DFT results

We ran HSE06 on HgVC₄N₄S₄ (I4̄) and found that its calculated band gap E_g is 0.55 eV.

When intermetallic Cs₃Rb₃Bi₂ (P3m1) (+1.6% (0001) biaxial strain, out-of-plane dimension fixed) is calculated with HSE06, the calculated smallest direct gap is 0.401 eV, the strain energy per atom is 2.076 meV atom⁻¹ and the average in-plane stress (tensile positive) is 0.364 GPa.

We ran rev-vdW-DF2 on HfVSe3Te (Pm) (spins alternating (001) planes) and found that its unit cell dimension a is 6.281 angstrom, its length of lattice vector b is 3.586 angstrom, its lattice constant c is 12.53 angstrom, its density is 6.988 g/cc and its mean nearest-neighbour distance is 2.585 angstrom.

We ran MACE-MPA-0 (machine-learned potential) on intermetallic Y₃Ni₂Au₃ (P6̄2m) and found that its modulus of rigidity (Hill average) is 38.56 GPa, its E_Hill is 101.2 GPa, its elastic stiffness coefficient c11 is 150.7 GPa, its elastic stiffness coefficient c12 is 67.88 GPa, its elastic stiffness coefficient c13 is 68.43 GPa and its elastic stiffness coefficient c33 is 109.6 GPa.

When Au₈In₂SnPbSb₄ (Cmmm) (shear strain of +4.5% between the [100] and [010] directions) is calculated with HSE06, the density of states N(E) averaged over approximately E_F ± 0.4 eV is 0.376 states/eV per atom, the strain energy per atom is -0.429 meV atom⁻¹ and the shear stress component is -0.101 GPa.

When Al2B2P3Sb (P3m1) is calculated with RPA@r²SCAN, the formation enthalpy is -0.12 eV atom⁻¹.

We ran MACE-MPA-0 (machine-learned potential) on intermetallic TiNi₅Cu₁₀ (Cmmm) and found that its modulus of rigidity (Hill average) is 55.13 GPa, its E_Hill is 146.8 GPa, its Voigt-Reuss-Hill Poisson ratio ν_VRH is 0.332, its polycrystalline P-wave velocity is 5.066 km/s, its transverse elastic wave velocity in the polycrystal is 2.543 km/s and its Debye characteristic temperature from elastic data is 372.0 K.

When In₄Al₂P₃Sb₂As (R3) (-2.25% (101̄0) biaxial strain, out-of-plane dimension fixed) is calculated with r2SCAN, the calculated smallest direct gap is 0.305 eV.